{"compound": "interstitially dissolved B at the (011) twin boundary in NiSi of MnP type", "system": "one impurity atom per 0.66 nm²", "method": "RPBE", "remark": "not checked against measurements", "E_seg at the most stable site, relative to a bulk NiSi interstitial site (negative = bound) [eV]": -0.45}
{"compound": "interstitial C at the coincidence interface of Pnma NiSi(010) with two sheets of graphene", "system": "most stable interstitial site, one solute atom per 1.13 nm², matched at 4:21 surface cells, rotated by 12.6°, graphene strained by 2.4% and 1%", "method": "r2SCAN+rVV10", "remark": "not checked against measurements; an idealized interface, with no sites tried inside the graphene", "E_segr vs interstitial solute in bulk NiSi (<0 = bound) [eV]": -2.59}
{"compound": "interstitial C at the coincidence interface of Pnma NiSi(010) with Ta-terminated WC-type TaN(0001)", "system": "most stable interstitial site, one solute atom per 1.42 nm², matched at 5:19 surface cells, rotated by 7.4°, TaN strained by 3.5% and -3%", "method": "DFT-r2SCAN", "remark": "not checked against measurements; an idealized interface, with no sites tried inside the TaN", "E_segr vs interstitial solute in bulk NiSi (<0 = bound) [eV]": -2.39}